First-principles data

formula	symmetry	case	theory	remark	result
SiO2 (amorphous, Si-CH3 coverage 4.1 nm⁻²)	-	C atom (in a molecule with no bond to the surface; bonded to 3 H and O) of intact adsorbed Hf(MeCp)2Me(OMe), adsorbed at an areal density of 0.69/nm²	PBEsol ΔSCF on r2SCAN+rVV10 geometries	not checked against measurements; one small patch, and a learned potential made the glass	core-level C 1s binding-energy shift (relative to C bonded to 3 H and O in gaseous Hf(MeCp)2Me(OMe)) -0.85 eV
splitting of chemisorbed CH2NH into adsorbed CH2N and a hydrogen adatom on Si-terminated CoSi2(111)	-	-	r2SCAN+rVV10//rev-vdW-DF2	the same calculation in rev-vdW-DF2 missed its lab check	forward activation barrier from the adsorbed reactant 1.40 eV; transition-state energy relative to the gas-phase reactant -0.50 eV
reaction AlH2(g) → AlH(g) + H(g)	-	-	CCSD(T)//ωB97X-D3(BJ)	not checked against measurements	ΔE_diss(0 K) 2.03 eV
amorphous InGaZnO_x (In/Ga/Zn molar ratio 1/3/2)	-	O atom (bonded to 1 Ga and 2 Zn; 3.18 Å from the defect) at an O vacancy holding one H (charge -1; as H on metal; the missing O was bonded to 3 Ga; nearest metals Ga at 1.4 Å, In at 2.1 Å, Zn at 2.4 Å, Ga at 3.3 Å and Ga at 3.4 Å)	r2SCAN meta-GGA	such values missed their lab check; a learned potential made the glass; metals trap two of the electrons, and in HSE06 such forms are almost never as stable as charge +1	C_Q(¹⁷O) 5.78 MHz; quadrupolar asymmetry parameter ηQ 0.54
gas-phase reaction MoOCl4 + cyclo[CH2SiH2CH2SiH2] → MoO(CH2SiH2CH2SiH2Cl)Cl3	-	second reactant: a molecular model of a carbosilane ring of two Si; surface modeled: a low-k organosilicate	ωB97X-D3(BJ)	-	length of the reacting Mo–Cl bond in the first reactant 2.27 Å; MBO of the reacting Mo–Cl bond in reactant 1 1.09; atomic charge of Mo in the first reactant from Hirshfeld population analysis 0.82 e; d(Si–C) of the reacting bond in the second reactant 1.89 Å; MBO(Si–C) for the reacting bond in the second reactant 1.03; Hirshfeld partial charge on Si at the reaction site of the second reactant 0.34 e
the reaction Al(CH3CH(CH2)CH3)3I* → Al(CH3CH(CH2)CH3)3* + I* on Al/Sc-terminated Al3Sc(111)	-	-	rev-vdW-DF2	this method missed its lab check; an adsorbate has partly split	forward activation barrier from the adsorbed reactant 0.18 eV
the reaction BBB* → B2* + B* on Ir(211)	-	-	harmonic transition-state theory on rev-vdW-DF2	this method missed its lab check on barriers; the saddle has no imaginary mode on a rigid slab; the surface itself rearranges; the barrier may be too low, as DFT didn't follow the whole path	log10(k1/s⁻¹), forward step, T = 200 °C 10.3; log10(k1/s⁻¹), forward step, T = 300 °C 10.7; log10(k1/s⁻¹), forward step, T = 400 °C 11.0; log₁₀(k_−1/s⁻¹), reverse step, per site with θ = 1 for each reacting adsorbate, T = 300 °C 3.0
4-atom Mo nucleus on a substrate-free MoS2 monolayer with one S vacancy for every 16 top S sites	-	most stable configuration found, no reaction with the surface	rev-vdW-DF2	the same calculation in r2SCAN+rVV10 missed its lab check; each separated part has a vacancy of its own; rests on an intact structure that is metastable against reacting with the surface	Eb = [n E_adatom/slab − E_cluster/slab − (n − 1) E_slab]/n 0.28 eV; detachment energy of one atom to an isolated adatom 0.89 eV; reaction energy for dissociation into adsorbed fragments of 2 and 2 atoms 0.31 eV
ZrO2 in the polar orthorhombic Pca2_1 structure with Ce replacing 12.5% of the cations, the dopants filling adjacent (001) cation planes of the polar phase in turn	-	stress-free Zr28Ce4O64 cell, monodomain, 1 = long axis, 3 = polarization direction with fluorite as the nonpolar reference	DFT-LDA	not checked against measurements	elastic tensor component C11 373 GPa; elastic tensor component C22 394 GPa; elastic tensor component C33 379 GPa; elastic tensor component C23 143 GPa; elastic tensor component C13 136 GPa; elastic tensor component C12 165 GPa
Ge	Fd-3m	recoiling Ge atom, bonded to 4 Ge, 144-atom cell at 0 K, kicked along [-0.04 -0.73 1], 35° from pointing at a bonded neighbour, on a line that passes 0.6 Å from the Ge atom 4.0 Å ahead	r2SCAN molecular dynamics	not checked against measurements	threshold displacement energy for any permanent damage 49.1 eV; TDE for Frenkel pair production (PKA or any other atom) 49.1 eV
w-AlN	-	aluminum vacancy neighboring a hafnium-on-aluminum substitution (VAl–HfAl), energetically preferred configuration in each charge state	DD-r2SCAN	not checked against measurements	relaxation volume of the defect with charge -2, electron chemical potential at the VBM 10.2 Å³; charge-state -2 relaxation volume, Fermi level pinned to the conduction band edge -3.8 Å³; biaxial strain coefficient of the formation energy ((001) plane, tensile strain positive) in charge state -2, Fermi energy at the valence-band maximum -668 meV/%; dE_f/dε for uniaxial stress ∥ [100] (ε > 0 in tension, q = -2, EF = E_VBM, min. over orientations) -259 meV/%; strain coefficient of the formation energy (tension positive) for uniaxial loading along [100] with free lateral relaxation, most positive over orientations, charge -2, Fermi level at EV -227 meV/%
the reaction Ta(NH)F* → Ta(HF)N* on N-terminated ε-TaN(10-11)	-	-	optB88-vdW//rev-vdW-DF2	this method puts whole depositions too far uphill	ΔE_rxn (species adsorbed separately) 3.19 eV
wurtzite-type CoO(0001) surface with a bridging OH coverage of 5.7 nm⁻² (model of the native oxide of Co)	-	reaction [C4H9S]* + HfCl4 → Cl* + [C4H9S]HfCl3 at a full inhibitor layer of butanethiol (bound by BuSH + OH* → C4H9S* + H2O; 5.7 per nm²), A = 1.40 nm², P = 10 Pa	transition-state theory on rev-vdW-DF2//r2SCAN+rVV10	not checked against measurements; from a constrained structure, not a true saddle; the final products' energy is unknown; this method nearly closes the oxide's gap; with estimated vibrations	log10 of the net turnover frequency in s⁻¹ at 150 °C, neglecting competing reactions -38.9; log10 of the net turnover frequency in s⁻¹ at 250 °C, neglecting competing reactions -31.7; log10 of the net turnover frequency in s⁻¹ at 350 °C, neglecting competing reactions -26.7
gas-phase ion-pair formation e⁻ + GeEtCl3 → GeEtCl2⁺ + Cl⁻ + e⁻	-	-	r2SCAN-D4//ωB97X-D3(BJ)	not checked against measurements	Eth (thermochemical, 0 K) 7.96 eV
reaction Rh(acac)(CO)2* + H* → Rh(CO)2* + Hacac* on Si-terminated MnP-type RhSi(011) (axes b < a < c)	-	Hacac: acetylacetone (enol), acac: acetylacetonate	harmonic transition-state theory on rev-vdW-DF2	this method missed its lab check on barriers; only an estimate, as no saddle converged	log10 k_fwd (s⁻¹ per site, unit coverages) at 200 °C 6.6; log10 k_fwd (s⁻¹ per site, unit coverages) at 300 °C 7.8; log10 k_fwd (s⁻¹ per site, unit coverages) at 400 °C 8.7; log₁₀(k_−1/s⁻¹), reverse step, per site with θ = 1 for each reacting adsorbate, T = 300 °C 5.0
baddeleyite-type HfO2	-	nitrogen at an interstitial site neighboring hydrogen at an interstitial site (N(i)–H(i)), energetically preferred configuration in each charge state	r2SCAN meta-GGA	the pair may not be bound; not checked against measurements	relaxation volume of the defect with charge +3, electron chemical potential at the VBM 6.8 Å³; charge-state +3 relaxation volume, Fermi level pinned to the conduction band edge 9.4 Å³
gas-phase reaction NbF4(NMe2) → NbF4 + NMe2	-	-	a collision-limit estimate on CCSD(T)//PBE0-D3(BJ)	not checked against measurements	log10(k∞,max/s⁻¹) at 200 °C -14.7; log10(k∞,max/s⁻¹) at 300 °C -8.7; log10(k∞,max/s⁻¹) at 400 °C -4.6
copper (111) surface with adsorbed NH	-	surface cell area 0.9 nm²	rev-vdW-DF2	the surface itself rearranges; at best metastable in rev-vdW-DF2; may be far too high, as forms that rebuild the surface were set aside	adlayer formation energy per adsorbate at 10.0/nm², with gaseous NH3 and H2 as reference states 1.21 eV; adlayer formation energy per adsorbate at 11.1/nm², with gaseous NH3 and H2 as reference states 1.34 eV
wet-chemical oxidation of the silicon–germanium bond in SiH2F–GeH3 (SiGe cluster model) by aqueous peracetic acid	-	stepwise oxidative pathway, 1 M etchant, 3 added explicit waters	LC-ωPBE-D3(BJ)/SMD//B3LYP-D4	this method missed its lab check; ωB97M-V's barriers for Ge and SiGe are far above those from measured etch rates	ΔG‡ at 25 °C (maximum rise in G from the reactants or any prior minimum) 90.3 kJ/mol; log10 k (Eyring, per bond, k in s⁻¹, 25 °C, 1 M etchant) -3.0
GaInO4Zn	P2/m, no. 10	cobalt-on-gallium substitution (CoGa), Ga and Zn ordered in rows, charge 0, spin 2, about Cs symmetry, nucleus: O with 1 Ga at 1.88 Å, 2 Zn at 1.97 Å and 1 Co at 2.16 Å, 2.16 Å from the atom with the most spin	DD-PBE0 on HSE06 geometries	the sign means little, as η is near 1	¹⁷O NQCC -2.32 MHz
single Ru adatom on the W_0.75Al_0.25 top layer of W(110)	-	-	r2SCAN+rVV10	the added element's arrangement is assumed	nearest-neighbor W distance at the saddle point of the minimum-barrier hop 2.26 Å; adatom height at the transition state of the easiest hop, relative to the clean surface's outermost atom 1.57 Å; QTAIM (Bader) charge at the saddle point of the lowest-barrier hop -0.95 e; absolute value of the Hirshfeld-projected spin moment on the adatom, easiest-hop TS 0.54 μB
reaction H2O + Te(GeH3)(GeH2OH) → TeH(GeH3) + GeH2(OH)2 in aqueous solution	-	non-ionized species at 1 mol·L⁻¹ in pure water, solvent not modeled explicitly	LC-ωPBE-D3(BJ)/SMD//B3LYP-D4	checked against only a few measurements	free energy of reaction ΔGr (T = 25 °C) 19.8 kJ/mol
bare Ru(0001) versus amorphous SiO2 with 4.1 OH per nm²	-	initial uptake of RuO4 after the inhibitor benzotriazole (100 Pa; a full layer wherever it stays), precursor at 10 Pa	transition-state theory on optB88-vdW//r2SCAN+rVV10 (no better than guessing on published processes)	r2SCAN+rVV10 missed its lab check on sticking probabilities; first steps on ideal surfaces, not a film's selectivity; one patch of a glass that a learned potential made; the limits are for a further step that takes 1 s or no time; the slab has a lower form; this approach missed its lab check on selectivity; uptake on Ru(0001) may be too high; uptake on SiO2 may be too low	lower limit of log10 r_uptake(Ru(0001)) − log10 r_uptake(SiO2) at 150 °C 10.1; lower limit of log10 r_uptake(Ru(0001)) − log10 r_uptake(SiO2) at 250 °C 4.7; lower limit of log10 r_uptake(Ru(0001)) − log10 r_uptake(SiO2) at 350 °C 4.5; upper estimate of log10 of the uptake rate on Ru(0001) relative to SiO2 at 150 °C 22.2; upper estimate of log10 of the uptake rate on Ru(0001) relative to SiO2 at 250 °C 9.9; upper estimate of log10 of the uptake rate on Ru(0001) relative to SiO2 at 350 °C 10.9
amorphous InGaZnO_x (In/Ga/Zn molar ratio 2/1/3)	-	Zn atom (neighbours O at 1.86, 1.91 and 1.99 Å; H at 1.71 Å; nearest metal Zn at 2.69 Å; 1.71 Å from the defect) at interstitial H (charge 0; as H on metal; nearest metals Zn at 1.7 Å, Zn at 1.8 Å, Zn at 2.1 Å, Zn at 3.5 Å and Ga at 3.5 Å)	LAK on r2SCAN geometries	a learned potential made the glass; the structure isn't a minimum in HSE06; the isotropic part lacks core polarization; this form is never the stable one in HSE06	isotropic part of the ⁶⁷Zn hyperfine interaction -22.2 MHz; ⁶⁷Zn HFC tensor principal value of least magnitude -8.0 MHz; intermediate-magnitude principal component of the zinc-67 hyperfine interaction -26.5 MHz; zinc-67 principal hyperfine parameter A of largest magnitude -32.2 MHz